DFT results

Task: estimate the DFT-PBEsol result for ZrCu2RbKTe4 [P2] (remark: doubtful).
Answer: average ε_∞ 7.322 and zero-frequency electronic refractive index (directional average) 2.706

Task: estimate the DFT-r2SCAN result for K3Cs5S2Se2 [Cm] (uniaxial strain ε = -1.2% along [100]).
Answer: strain-induced change in total energy 0.239 meV/atom and axial stress under uniaxial loading (tensile positive) -0.147 GPa

Q: What does DFT-PBEsol give for barium strontium cadmium fluoride (BaSrCdF6) [Imm2]?
A: The average volume per atom is 16 A^3/atom.

Task: estimate the DFT-PBEsol result for intermetallic MnFe2Ga3 [Cmmm].
Answer: D(E) averaged from about 0.2 eV below to about 0.2 eV above E_F 0.873 states/eV per atom, spin polarization near the Fermi level -5.63 %, modulus of rigidity (Hill average) 62.12 GPa, Young's modulus E in the Hill approximation 157.4 GPa, maximum spin magnetic moment on a single atom 2.243 μB and Hill-averaged Poisson ratio 0.267